Simulation summary

r2SCAN meta-GGA gives Ca<sub>3</sub>Gd<sub>2</sub>Bi<sub>3</sub> (No. 193) a bulk elastic modulus of 41 GPa.

r2SCAN meta-GGA predicts that La<sub>3</sub>InO<sub>6</sub> (No. 36) has a bulk elastic modulus of 119 GPa.

r2SCAN meta-GGA predicts that SrV<sub>2</sub>O<sub>6</sub> (No. 60) has a bulk elastic modulus of 100 GPa.

r2SCAN meta-GGA predicts that Ca<sub>4</sub>Hg<sub>3</sub>Bi (No. 139) has a bulk elastic modulus of 40 GPa.

r2SCAN+rVV10 predicts that KNaTiO<sub>3</sub> (No. 15) has a bulk elastic modulus of 71 GPa.

r2SCAN+rVV10 predicts that Ba<sub>2</sub>S<sub>3</sub> (No. 109) has a bulk elastic modulus of 40 GPa.

r2SCAN meta-GGA gives YAuPb (No. 216) a bulk elastic modulus of 80 GPa.

r2SCAN meta-GGA predicts that CuMnGaS<sub>3</sub> (No. 122) has a bulk elastic modulus of 76 GPa.

r2SCAN meta-GGA predicts that SrPb<sub>3</sub>S<sub>4</sub> (No. 166) has a bulk elastic modulus of 57 GPa.

r2SCAN meta-GGA gives Sr<sub>2</sub>NdTaO<sub>6</sub> (No. 14) a bulk elastic modulus of 141 GPa.

r2SCAN meta-GGA gives zeta-Mn<sub>2</sub>N a bulk elastic modulus of 111 GPa.

r2SCAN+rVV10 gives Sc<sub>4</sub>SbTe<sub>3</sub> (No. 194) a bulk elastic modulus of 71 GPa.

r2SCAN meta-GGA gives B-Ta<sub>2</sub>O<sub>5</sub> (No. 15) a bulk elastic modulus of 139 GPa.

r2SCAN+rVV10 predicts that CeAgPO (No. 166) has a bulk elastic modulus of 117 GPa.

r2SCAN meta-GGA predicts that LaIrGeSi<sub>2</sub> (No. 107) has a bulk elastic modulus of 123 GPa.

r2SCAN+rVV10 predicts that Tl2Hg3Te4 (C2/c) has a bulk elastic modulus of 25 GPa.